Calculated properties

As_Al near the Al2O3/cation-terminated In0.5Ga0.5As(001) interface, 2.1 Å into the amorphous Al2O3 from interface 1, the upper cation-terminated (001) face of In0.5Ga0.5As against Al2O3, at a site bonded to 6 O
functional: r2SCAN meta-GGA
remark: one site in one model; one charge is only metastable; includes a wider rearrangement of the stack; not converged with the cell's size; the same calculation in HSE06 missed its lab check
(+2/0) charge transition level above the VBM of In0.5Ga0.5As: -0.38 eV
(+1/0) charge transition level above the VBM of In0.5Ga0.5As: -1.09 eV